We ran HSE06 on the BiNiTe(110) surface (Pmn21, no. 31) (12.7 Å film) and found that its vacuum work function is 4.6 eV.
When a (001) film of Pd8Al (about 8 Å thick, with In for the outermost Al) is calculated with optPBE-vdW, the vacuum work function is 5.2 eV.
When a film with its surfaces parallel to the (10-11) planes of Sn4Cu2Ag (about 7 Å thick (on the ordered crystal's own axes), with Al for the outermost Sn) is calculated with PBEsol, the vacuum work function is 4.2 eV.
We ran PBEsol on a (10-11) film of Pd7Ag2 (about 11 Å thick ({311} on the underlying cubic axes), with Au for the outermost Ag) and found that its vacuum work function is 5.2 eV.
We ran HSE06 on a film with its surfaces parallel to the (0001) planes of In3Pt2 (about 11 Å thick) (remark: doubtful) and found that its vacuum work function is 4.0 eV.
When a (110) film of Ti3RhPt2 (about 8 Å thick ({110} on the underlying tetragonal axes), with Au for the outermost Pt) is calculated with r²SCAN, the vacuum work function is 4.4 eV.
When the AgMo6(100) surface (Fmmm, no. 69) (7.8 Å film) is calculated with r²SCAN+SOC, the vacuum work function is 4.0 eV.
We ran PBEsol on the ZnPd4Pt4(110) surface (I4/mmm, no. 139) (11.6 Å film) and found that its vacuum work function is 5.3 eV.